Computed values

optB86b-vdW on r²SCAN geometries predicts that Co incorporated on the Si sublattice in Ni3 Si1 (space group Pm-3m) (Δμi ≤ 0 and vacancy E_f ≥ 0 as the only bounds on the rich limits, no limits from other compounds) (remark: not checked against measurements) has a Co impurity formation energy in the Ni-rich limit, referenced to bulk Co of 0.63 eV and a Co impurity formation energy in the Si-rich limit, referenced to bulk Co of 2.44 eV.
RPBE on rescaled r²SCAN geometries predicts that a F interstitial in C1 Hf1 (space group Fm-3m) (energetically most favorable site, F from gaseous F2 dislodges C and takes its place, 6 Hf and 1 C around F, host C moved off regular sites) (remark: not checked against measurements) has a dissolution energy neglecting zero-point vibrations of 0.61 eV and an energy of dissolution (r2SCAN ZPVE included) of 0.63 eV.